Within r2SCAN+rVV10, H2 adsorbed on pristine W(110) (1.13 nm² cell) (remark: the adsorbed molecule has a nearly broken bond) is found to have a nearest-neighbor distance from the molecule's H to surface W of 1.87 angstrom, a maximum H–H bond elongation in the adsorbed molecule relative to the free molecule of 21 % and a total Bader charge of the adsorbed molecule of -0.18 e.